First-principles data

We ran RPBE//r2SCAN+rVV10 on the etch step (*Ge)2GeF2 → the surface without it + GeF2(g) (GeF2 leaving; once the site has reacted with 1 F2) on Si0.5Ge0.5(100)-(2×1) with its dimer atoms each bearing one F (1.22 nm² surface cell) (remark: not checked against measurements; one random arrangement of the alloy) and found that its surface reaction energy before product desorption is 0.62 eV. When layered hexagonal (held flat) GaN with Gd on 16.7% of the cation sites (clamped to the wurtzite phase's (0001) plane at -1% biaxial strain, one quasi-random Ga40Gd8N48 cell) is calculated with r2SCAN+rVV10 (remark: not checked against measurements), the relative energy with respect to the wurtzite film is 501.6 meV per formula unit. When an O vacancy (charge +1; the missing O was bonded to 3 Ga; nearest metals Ga at 1.7 Å, Ga at 1.7 Å, Ga at 2.5 Å, Ga at 3.1 Å and Ga at 3.1 Å) in amorphous Ga2O3 is calculated with LAK on r2SCAN geometries (remark: not checked against measurements; a learned potential made the glass; this form is never the stable one in HSE06), the In, Ga and H hyperfine-induced ESR width (SD of the full spectrum about its centre) is 90.4 mT, the overall ESR hyperfine broadening from In, Ga and H nuclei (standard deviation σ, single dominant nucleus excluded) is 32.3 mT and the normalized participation ratio of the spin density (~180-atom cell) is 0.037. We ran r2SCAN-D4//ωB97X-D3(BJ) on the gas-phase dissociative electron attachment e⁻ + GaMe2F → GaMeF⁻ + CH3 (remark: not checked against measurements) and found that its E_th (thermochemical, 0 K) is 1.43 eV. When one Co atom on free-standing graphene with a divacancy whose 4 rim atoms each carry one H (where it lands) is calculated with r2SCAN+rVV10 (remark: this method missed its lab check), the magnitude of z relative to the sheet midplane is 1.53 Å. We ran rev-vdW-DF2//r2SCAN+rVV10 on the reaction AlCl3 → AlCl2* + Cl* at a full inhibitor layer of (dimethylamino)trimethylsilane (bound by SiMe3(NMe2) → SiC5H14N* + ½ H2; 1.9 per nm²), less one molecule per cell, on bare Ru(0001) (1.57 nm² cell) (remark: not checked against measurements; an unconfirmed saddle) and found that its transition-state energy relative to the separated reactants is -2.54 eV, its ΔE‡ (from the adsorbed state) is 0.06 eV and its inhibitor-induced shift in transition-state energy (inhibited minus uninhibited surface, each at its best site) is -0.28 eV. When N on Si's site next to Zn on Si's site in diamond cubic Si (space group Fd-3m) (charge -1, C3v symmetry) is calculated with RPBE at r2SCAN's lattice, the average distance between the defect N and its 3 neighbouring Si atoms in a supercell of 64 lattice sites sampled at a single k-point is 1.885 Å. When gas-phase negative ion formation via e⁻ + BrF2 → BrF⁻ + F is calculated with PBE0-D3(BJ)//ωB97X-D3(BJ) (remark: not checked against measurements), the E_th (thermochemical, 0 K) is -1.02 eV. We ran r2SCAN on Au_Ni in MnP-type nickel monosilicide (space group #62) (remark: not checked against measurements) and found that its lowest eigenvalue of the elastic dipole tensor (positive for lattice expansion) is 9.2 eV, its intermediate principal elastic dipole component (sign convention: positive = expansive) is 12.0 eV and its elastic dipole tensor, max. principal value (> 0 for expansion) is 12.4 eV. When a Ga atom (bonded to 4 O; 2.92 Å from the defect) at interstitial H (charge -1; as a hydroxyl; nearest metals Ga at 2.3 Å, In at 2.7 Å, Ga at 2.9 Å, In at 2.9 Å and Ga at 2.9 Å) in amorphous In-Ga-Zn-O (In:Ga:Zn = 2:2:1) is calculated with r2SCAN (remark: not checked against measurements; a learned potential made the glass; metals trap two of the electrons, and in HSE06 such forms are almost never as stable as charge +1; without the cell's charged background, about 0.2 eV higher per unit of positive charge; with the core hole its sign may differ), the initial-state gallium 1s core-electron binding energy minus its mean value in the film without defects is -0.03 eV and the defect-induced initial-state shift in the Ga 1s binding energy of the same atom is 0.11 eV. We ran r2SCAN ΔSCF on r2SCAN+rVV10 geometries on an F atom (bonded to Ir of the surface; F-surface Ir 2.00 Å; one of 2 alike) of reacted NF3 (split into NO (with O from the slab, with no bond to the surface) and 3 × F (on Ir)) on p(2×2)-O/Ir(111) (0.25 ML, fcc hollow) (adsorbed at a surface density of 0.98 × 10¹⁴ per cm²) (remark: not checked against measurements; other products may be lower) and found that its F 1s core-electron binding energy shift (ΔCEBE) relative to F bound to N in an isolated NF3 molecule once the adsorbate-free substrate's work function is added is -6.76 eV, its F 1s XPS shift due to initial-state effects, relative to N-bound F in NF3 vapor, after adding the work function of the surface without adsorbate is -2.57 eV and its core-hole screening part of the F 1s CLS relative to F bonded to N in an isolated NF3 molecule, with the pre-adsorption surface work function added to the binding energy is -4.19 eV. We ran r2SCAN on 4H-SiC (P63mc) with As on 1.56% of the Si sites (7.6×10²⁰ cm⁻³) (periodic array of neutral dopants, site beside 4 C (quasi-cubic), at the undoped r2SCAN lattice, site symmetry 3m) (remark: not checked against measurements; another form is close in energy, and other methods may prefer it) and found that its change in Fermi level penetration into the conduction band caused by the spin–orbit interaction (undoped host, rigid-band model, matched electron concentration) is 0.000 eV. When aqueous-phase silicon–nitrogen bond hydrolysis assisted by HF in silicon nitride modeled as the Si(NHSiH3)3-NH2 cluster (with 3 extra explicit water molecules and 1 M etchant, via an associative route) is calculated with ωB97M-V/C-PCM//B3LYP-D4 (remark: this method missed its lab check), the ΔG of the reactant complex vs. separated reactants (25 °C) is 8.6 kJ mol⁻¹, the ΔG‡(TS1) vs. separated reactants (Si–O formation + H transfer, 25 °C) is 45.8 kJ mol⁻¹, the ΔG of the adduct intermediate with respect to the separate reactants at 25 °C is 15.7 kJ mol⁻¹ and the Gibbs energy ΔG of the post-reactive complex relative to the reactants at infinite separation (25 °C) is -51.3 kJ mol⁻¹. When the reaction AlH(N(CH3)2)2* → AlH(N(CH3)2)* + N(CH3)2* on Al/Ni-terminated NiAl(110) is calculated with r2SCAN+rVV10//rev-vdW-DF2 (remark: the same calculation in rev-vdW-DF2 missed its lab check), the activation energy from the adsorbed reactant is 1.20 eV and the transition-state energy relative to the gas-phase reactant is -1.86 eV. We ran ωB97X-D3(BJ) on gaseous NiCpH⁺ (doublet, rearranged, cation of: (cyclopentadienyl)hydridonickel) and found that its ZPVE is 2.592 eV. We ran PBE0-D3(BJ) on gaseous PMe2(OSiMe3) and found that its central-atom-to-ligand P-C distance is 1.829 Å, its central-atom-to-ligand P-O distance is 1.647 Å, its IAO atomic charge at the P centre is 0.82 e and its QTAIM charge on the central P is 1.83 e. When aqueous [Ga(CH3N5)2(OH)2(H2O)2]⁺ (octahedral, singlet, ligand bound by 2 ring N, protonated at ring N ×2; ligand, in any protonation state: 5-aminotetrazolate) is calculated with ωB97M-V/SMD//B3LYP-D4 with no outer waters, the ε_HOMO is -9.536 eV, the lowest virtual orbital energy ε_L (possibly a diffuse state) is 0.557 eV, the solvation free energy (continuum model) is -308.0 kJ mol⁻¹ and the μ about the COM is 3.18 D. When decomposition of adsorbed Al(CH3)Cl2 to adsorbed AlCl2 and adsorbed CH3 on the Rh(111) surface is calculated with optB88-vdW//rev-vdW-DF2 (remark: the same calculation in rev-vdW-DF2 missed its lab check), the activation energy from the adsorbed reactant is 0.11 eV and the transition-state energy relative to the gas-phase reactant is -1.95 eV. We ran rev-vdW-DF2 on HCOOH* → CHOH* + O* on Mo(110) precovered with 5.3 Br/nm² (surface cell area 1.12 nm²) (remark: this method missed its lab check on clean surfaces' barriers; the barrier may be too high, as the path starts above the reactants' lowest state; any barrier to entering the layer is left out) and found that its transition-state energy relative to the gas-phase reactant is -0.68 eV. We ran ωB97M-V/SMD//B3LYP-D4 with no outer waters on the aqueous equilibrium [Cu(H2O)4]⁺ + C4H5NO4²⁻ ⇌ [Cu(C4H5NO4)(H2O)]⁻ + 3 H2O (ligand, in any protonation state: L-aspartate) (remark: this method missed its lab check; the method's mean absolute error on like measurements is 8.1 log units) and found that its log10 of the complex formation constant at 25 °C is 12.8 and its standard Gibbs free energy of reaction at 25 °C is -73.1 kJ mol⁻¹. When a Zn atom (bonded to 4 O at 1.94 to 2.06 Å) in amorphous In-Ga-Zn oxide (In:Ga:Zn = 1:2:1) (defect-free, quenched sample 2) is calculated with r2SCAN (remark: such values missed their lab check; a learned potential made the glass), the C_Q(⁶⁷Zn) is -18.3 MHz and the electric-field-gradient (EFG) asymmetry η is 0.78. When the aqueous cleavage of the Si-Si bond of Si(SiH3)(CH3)(OH)-SiH3 (a cluster model of silicon with carbon) by OH⁻ (3 further explicit waters, etchant at 1 mol/L, associative path) is calculated with ωB97M-V/C-PCM//B3LYP-D4 (remark: this method missed its lab check), the Gibbs energy ΔG of the post-reactive complex relative to the reactants at infinite separation (25 °C) is -106.6 kJ mol⁻¹. We ran scalar-relativistic r2SCAN on an isolated neutral Ir–Pb atom pair (lowest electronic state found, relative to the separated-atom limit) (remark: not checked against measurements; lacks spin-orbit coupling, which matters here) and found that its pair interaction energy at an interatomic distance of 2 Å is 0.220 eV, its pair interaction energy at an interatomic distance of 2.2 Å is -2.839 eV and its pair interaction energy at an interatomic distance of 2.4 Å is -3.664 eV. When an O atom (bonded to 2 Ga and 1 Zn; 3.47 Å from the defect) at interstitial H (charge -1; as a hydroxyl; nearest metals Ga at 2.4 Å, In at 2.5 Å, Zn at 2.5 Å, In at 2.8 Å and In at 2.8 Å) in amorphous InGaZnO4 (cooled at 270 K/ps) is calculated with HSE06 on r2SCAN geometries (remark: such values missed their lab check; a learned potential made the glass; metals trap two of the electrons, and in HSE06 such forms are almost never as stable as charge +1; includes a lasting rearrangement of the glass), the C_Q (e²qQ/h) of ¹⁷O is 5.00 MHz.